Formula	System	Theory	Remark	Result
Ga dangling bond (backed by three N) with Si in place of the Ga near the interface of SiO2 on GaN(1-100)	d_int = 0.6 Å (in GaN, from interface #1)	HSE06	one site in one model	net magnetic moment (spin only) in charge state +2 0.00 μB; Si–N bond length, the shortest bond of the Si atom, in charge state +2 1.680 Å; intrinsic atomic orbital (IAO) partial charge of Si in charge state +2 1.50 e
N vacancy with added OH near the interface of Si3N4 on the polar faces of GaN	interface 1, GaN (0001) (Ga face)/amorphous Si₃N₄, d = 1.2 Å into the Si₃N₄	HSE06	one site in one model; the passivant doesn't stay bonded at the defect	net magnetic moment (spin only) in charge state 0 0.00 μB
single Br atom on free-standing monolayer 1H-MoS₂ with two S vacancies, one per face, as close together as possible	permeation TS	RPBE-D3(0) on r2SCAN+rVV10 geometries	bonds of the sheet break open; new bonds form within the sheet	total magnetic moment 1 μB
oxygen-vacancy–nitrogen complex near the interface of m-HfO₂(001) grown on a-SiO₂	defect depth 0.7 Å from interface 1, host m-HfO₂	HSE06	one site in one model	net magnetic moment (spin only) in charge state +5 0.00 μB; N–O bond length, the shortest bond of the N atom, in charge state +5 1.210 Å; intrinsic atomic orbital (IAO) partial charge of N in charge state +5 0.38 e
Si_Ga substituent at a Ga dangling-bond site with three N back-bonds near the SiO₂/polar-Al₀.₂₅Ga₀.₇₅N interfaces	in Al₀.₂₅Ga₀.₇₅N, 0.5 Å from the metal-polar Al₀.₂₅Ga₀.₇₅N(0001)/SiO₂ interface (no. 1)	HSE06	one site in one model	net magnetic moment (spin only) in charge state -1 1 μB; Si–N bond length, the shortest bond of the Si atom, in charge state -1 1.885 Å; intrinsic atomic orbital (IAO) partial charge of Si in charge state -1 0.73 e; Hirshfeld spin population of the most spin-polarized atom, Ga, charge state -1 0.53 μB
Ga_As near the Al₂O₃/cation-terminated In₀.₅Ga₀.₅As(001) interface	In₀.₅Ga₀.₅As side of interface 2 between the lower cation-terminated In₀.₅Ga₀.₅As(001) surface and Al₂O₃, depth 4.7 Å, site bonded to 2 Ga and 2 In	HSE06	one site in one model	net magnetic moment (spin only) in charge state +2 0.00 μB; Ga–As bond length, the shortest bond of the Ga atom, in charge state +2 2.535 Å; intrinsic atomic orbital (IAO) partial charge of Ga in charge state +2 -0.09 e
interfacial As-vacancy–2H complex at the Al₂O₃/GaAs(001) interface with Ga termination	1.7 Å inside GaAs from interface 1, the cation-terminated top GaAs (001) surface capped by Al₂O₃	HSE06	one site in one model	net magnetic moment (spin only) in charge state -3 0.00 μB
Pd interstitial inside the layer of free-standing monolayer 2H-MoSe₂	-	HSE06	the same atoms are lower as another defect; such sites, shapes and spins missed their lab check	net spin magnetic moment (q = 0) 2 μB; shortest Pd–Se bond length, charge state 0 2.37 Å; q_Bader(Pd), charge state 0 -0.13 e; shortest Pd–Se bond length, charge state -1 2.36 Å; q_Bader(Pd), charge state -1 -0.18 e; shortest Pd–Se bond length, charge state -2 2.35 Å
H_i near the a-SiO₂/1L-MoS₂ interface	5.1 Å from interface 2 in a-SiO₂, bonded to 1 O for q = +1 and to 1 Si for q = -1	HSE06+D3(BJ)	one site in one model	net magnetic moment (spin only) in charge state 0 1 μB; intrinsic atomic orbital (IAO) partial charge of H in charge state 0 0.01 e; Hirshfeld spin population of the most spin-polarized atom, H, charge state 0 0.81 μB
nitrogen on the oxygen site near the Al₂O₃/Al₀.₂₅Ga₀.₇₅N(0001) interface	Al₂O₃/Al₀.₂₅Ga₀.₇₅N interface #2 (N-polar, (0001̄)), 1.7 Å on the amorphous Al₂O₃ side, bonded to 3 Al	HSE06	one site in one model	net magnetic moment (spin only) in charge state +3 0.00 μB; N–O bond length, the shortest bond of the N atom, in charge state +3 1.209 Å; intrinsic atomic orbital (IAO) partial charge of N in charge state +3 -0.13 e
interstitial H near the interface of SiO2 on the polar faces of 4H-SiC (model 3)	5.0 Å into the amorphous SiO2 from interface 1, the Si face, (0001), of 4H-SiC against SiO2, bonded to 1 O at charge +1, bonded to 1 Si at charge -1	HSE06	one site in one model	net magnetic moment (spin only) in charge state 0 1 μB; intrinsic atomic orbital (IAO) partial charge of H in charge state 0 0.01 e; Hirshfeld spin population of the most spin-polarized atom, H, charge state 0 0.87 μB
interfacial In dangling bond backed by two As and one O, with Cl added, in Al₂O₃ on In-terminated InAs(001)	InAs side of interface 2 with Al₂O₃ (lower InAs(001) face, cation-terminated), distance 0.5 Å	HSE06	one site in one model	net magnetic moment (spin only) in charge state 0 0.00 μB; Cl–In bond length, the shortest bond of the Cl atom, in charge state 0 2.483 Å; intrinsic atomic orbital (IAO) partial charge of Cl in charge state 0 -0.29 e
regular O atom (as a self-trapping site) near the interface of amorphous HfO2 on amorphous In3GaZn2O8	a-In₃GaZn₂O₈ side, 1.3 Å from interface 1, local coordination 1 Hf + 2 In	HSE06	one site in one model	net magnetic moment (spin only) in charge state +2 0.00 μB
Si dangling bond (backed by three O) with added O near the interface of SiO2 on Si0.75Ge0.25(110) strained to Si	distance from interface 2 into the amorphous SiO₂: 4.3 Å	HSE06	one site in one model	net magnetic moment (spin only) in charge state -1 0.00 μB; O–Si bond length, the shortest bond of the O atom, in charge state -1 1.528 Å; intrinsic atomic orbital (IAO) partial charge of O in charge state -1 -1.04 e
Ge on Si's site near the interface of HfO2/SiO2 on Si(001)	1.2 Å into the amorphous SiO2 from interface 2, the first interface of SiO2 with HfO2, at a site bonded to 4 O	HSE06	one site in one model	net magnetic moment (spin only) in charge state -1 1 μB; Ge–O bond length, the shortest bond of the Ge atom, in charge state -1 1.739 Å; intrinsic atomic orbital (IAO) partial charge of Ge in charge state -1 1.22 e; Hirshfeld spin population of the most spin-polarized atom, Ge, charge state -1 0.44 μB
F on Sb's site in free-standing monolayer antimonene (buckled honeycomb)	-	HSE06	the same atoms are lower as another defect; such sites, shapes and spins missed their lab check	net spin magnetic moment (q = -1) 1 μB; shortest F–Sb bond length, charge state -1 1.95 Å; q_Bader(F), charge state -1 -0.77 e
interfacial In dangling bond backed by two P and one O, with H added, in Al₂O₃ on In-terminated InP(001)	InP side of interface 2 with Al₂O₃ (lower InP(001) face, cation-terminated), distance 0.3 Å	HSE06	one site in one model	net magnetic moment (spin only) in charge state 0 0.00 μB
Y interstitial in a-AlN	in the +1 charge state, mean over the most stable site of each cell	r²SCAN	a learned potential made the glass	net spin moment 0.0 μB
Si dangling bond with O_3 back-bonding and an added F, near the SiO₂-on-Si(111) interface	distance from interface 2 into the amorphous SiO₂: 4.8 Å	HSE06	one site in one model	net magnetic moment (spin only) in charge state 0 0.00 μB; F–Si bond length, the shortest bond of the F atom, in charge state 0 1.571 Å; intrinsic atomic orbital (IAO) partial charge of F in charge state 0 -0.53 e
one H atom on free-standing monolayer h-BN with a six-atom hole (one ring) whose 6 rim atoms each carry one H	permeation TS	rev-vdW-DF2 on r2SCAN+rVV10 geometries	a lower path may be missing; changing places with one of the sheet's atoms may be far easier; changing places with one of the sheet's atoms is probably far easier	total magnetic moment 1 μB
H interstitial near the interfaces of ZrO₂ on SiO₂ on Si(001)	depth 1.0 Å into a-ZrO₂ from the second SiO₂–ZrO₂ interface (interface 3), q = +1: 1 O neighbours, q = -1: 2 Zr neighbours	HSE06	one site in one model; the H stays a proton, with its electrons on the stack's own atoms	net magnetic moment (spin only) in charge state 0 1 μB; H–O bond length, the shortest bond of the H atom, in charge state 0 0.980 Å; intrinsic atomic orbital (IAO) partial charge of H in charge state 0 0.38 e; Hirshfeld spin population of the most spin-polarized atom, Zr, charge state 0 0.69 μB
Sn on B's site beside O on N's site in free-standing monolayer h-BN	-	HSE06	such sites, shapes and spins missed their lab check	net spin magnetic moment (q = +1) 1 μB; shortest Sn–N bond length, charge state +1 2.11 Å; q_Bader(Sn), charge state +1 1.33 e; shortest O–B bond length, charge state +1 1.42 Å; q_Bader(O), charge state +1 -1.61 e; net spin magnetic moment (q = 0) 0.0 μB
La-on-Si substitutional defect near the amorphous La₂O₃/amorphous SiO₂ heterointerface	2.7 Å deep in the a-SiO₂ layer measured from interface 1, bonded to 4 O	HSE06	one site in one model	net magnetic moment (spin only) in charge state -1 0.00 μB; La–O bond length, the shortest bond of the La atom, in charge state -1 2.102 Å; intrinsic atomic orbital (IAO) partial charge of La in charge state -1 1.20 e
single O atom on free-standing monolayer 1H-WSe₂ with two Se vacancies, one per face, as close together as possible	permeation TS	r2SCAN+rVV10	bonds of the sheet break open	total magnetic moment 2 μB
Ga_Si defect near the interface of Si₃N₄ with the polar faces of Al₀.₂₅Ga₀.₇₅N	5.0 Å into the amorphous Si3N4 from interface 2, the N face, (000-1), of Al0.25Ga0.75N against Si3N4, at a site bonded to 4 N	HSE06	one site in one model	net magnetic moment (spin only) in charge state -1 0.00 μB; Ga–N bond length, the shortest bond of the Ga atom, in charge state -1 1.872 Å; intrinsic atomic orbital (IAO) partial charge of Ga in charge state -1 0.94 e
W on Hf's site near the interface of amorphous HfO2 on monolayer WSe2	1.8 Å into the amorphous HfO2 from interface 1, at a site bonded to 5 O	HSE06+D3(BJ)	one site in one model	net magnetic moment (spin only) in charge state 0 2 μB; W–O bond length, the shortest bond of the W atom, in charge state 0 1.890 Å; intrinsic atomic orbital (IAO) partial charge of W in charge state 0 1.55 e; Hirshfeld spin population of the most spin-polarized atom, W, charge state 0 1.49 μB
Co on Si's site near the interface of pseudomorphic Si0.75Ge0.25 on Si(001)	2.1 Å into the Si0.75Ge0.25 from interface 1, at a site bonded to 4 Si	HSE06	one site in one model	net magnetic moment (spin only) in charge state 0 1 μB; Co–Si bond length, the shortest bond of the Co atom, in charge state 0 2.317 Å; intrinsic atomic orbital (IAO) partial charge of Co in charge state 0 0.61 e; Hirshfeld spin population of the most spin-polarized atom, Co, charge state 0 1.72 μB
one Cl atom on free-standing monolayer h-BN with a Stone-Wales defect	the relaxed defect's two sides differ, and one is called the upper, where it lands from below	RPBE-D3(0) on r2SCAN+rVV10 geometries	bonds of the sheet break open; new bonds form within the sheet; the atom heals the defect	total magnetic moment 1 μB
substrate-free 1L-TiS₃ with one adsorbed Ti atom	-	HSE06	the same atoms are lower as another defect; the spin is unsure; such sites, shapes and spins missed their lab check	net spin magnetic moment (q = 0) 2 μB
interstitial H near the interface of Hf0.5Zr0.5O2/SiO2 on Si(001)	0.7 Å into the amorphous SiO2 from interface 1, the upper (001) face of Si against SiO2, bonded to 2 Si at charge +1, bonded to 1 Si at charge -1	HSE06	one site in one model; its depth differs with its charge	net magnetic moment (spin only) in charge state +1 0.00 μB; H–Si bond length, the shortest bond of the H atom, in charge state +1 1.576 Å; intrinsic atomic orbital (IAO) partial charge of H in charge state +1 -0.17 e
single In adatom on a freestanding 1T-HfSe₂ monolayer	-	HSE06	a carrier spreads over the cell; such sites, shapes and spins missed their lab check	net spin magnetic moment (q = 0) 1 μB; shortest In–Se bond length, charge state 0 3.04 Å; elevation of the indium atom above the sheet's outer plane of atoms with charge 0 2.14 Å; q_Bader(In), charge state 0 0.70 e
Si on Ga's site near the interface of amorphous SiO2 on amorphous InGaZnO4	1.8 Å into the amorphous InGaZnO4 from interface 2, at a site bonded to 5 O	HSE06	one site in one model	net magnetic moment (spin only) in charge state +1 0.00 μB; Si–O bond length, the shortest bond of the Si atom, in charge state +1 1.624 Å; intrinsic atomic orbital (IAO) partial charge of Si in charge state +1 1.75 e